When Ti2Ru3Al [P4/mmm] is calculated with r2SCAN, the heat of formation is -0.8 eV atom⁻¹. When RbBa2SbO [P4/mmm, tetragonal] is calculated with MACE-MPA-0 (machine-learned potential), the heat of formation is -1.4 eV atom⁻¹. In experiments on ThOF2 (phase not stated), the formation enthalpy is -4.35 eV/atom (298 K). When ThOF2 [Pmmn] is calculated with r2SCAN, the heat of formation is -4.2 eV atom⁻¹. When ordered In0.4Ga0.4Al0.2As0.8P0.2 [Cm, monoclinic] is calculated with r2SCAN, the heat of formation is -0.5 eV atom⁻¹. We ran MACE-MPA-0 (machine-learned potential) on Sn3Ge8C [P3m1, trigonal] and found that its heat of formation is 0.3 eV atom⁻¹. Measurements on TiSe (phase not stated) find a formation enthalpy of -222 kJ/mol, or -1.15 eV/atom (298.15 K, provisional value, uncertainty 42 kJ/mol, phase homogeneity range uncertain, calorimetry). When TiSe [Pnma, orthorhombic] is calculated with RPA@r2SCAN, the heat of formation is -1.3 eV atom⁻¹. When ordered Ga0.25Sc0.25In0.5N [C2/m, monoclinic] is calculated with PBEsol, the heat of formation is -0.4 eV atom⁻¹. We ran PET-MAD-S 1.6+D3(BJ) (machine-learned potential) on AlClBrI [P21/m] and found that its heat of formation is -1.3 eV atom⁻¹. When Heusler Co2MnTi [Fm-3m, cubic] is calculated with LDA, the heat of formation is -0.2 eV atom⁻¹. We ran MS1 on Hf4CN [Cmmm, orthorhombic] and found that its heat of formation is -0.9 eV atom⁻¹. When NaLi2AuI4 [I-42m, tetragonal] is calculated with r2SCAN, the heat of formation is -1.1 eV atom⁻¹. When PbLaO2F [P21/m, monoclinic] is calculated with PBEsol, the heat of formation is -2.7 eV atom⁻¹.